formula	space group	case	theory	remark	²⁹Si isotropic hyperfine coupling constant [MHz]	axial spin-dipolar term b of the ²⁹Si A-tensor (A∥ = a_iso + 2b) [MHz]
Si	-	Cu substitutional, charge +1, spin 1, about C3v symmetry, nucleus: Si with 3 Si at 2.35 to 2.36 Å and 1 Cu at 2.42 Å, 2.42 Å from the atom with the most spin	DFT-HSE06	the ground state is unsure; rough, as it's sensitive to the k-mesh; the isotropic part lacks core polarization	-6.35	-1.81
4H-SiC	P6_3mc, hexagonal	As-vacancy pair (As(Si)–V(C)), 4H polytype, charge 0, spin 1/2, on the hexagonal site of Si and the quasi-cubic site of C, about Cs symmetry, nucleus: Si with 4 C at 1.88 to 1.89 Å, 3.05 Å from the atom with the most spin	DD-PBE0 on HSE06 geometries	the isotropic part lacks core polarization	-26.2	-2.89